Calculated properties

Calculations on CaPuO₄ (space group R3̄m, rhombohedral) with MVS yield a maximum site-projected spin moment of 2.504 Bohr magnetons. With r²SCAN, we obtain for CsRbMnCl₄Br₂ (space group I4̄m2, tetragonal) a maximum site-projected spin moment of 3.138 Bohr magnetons.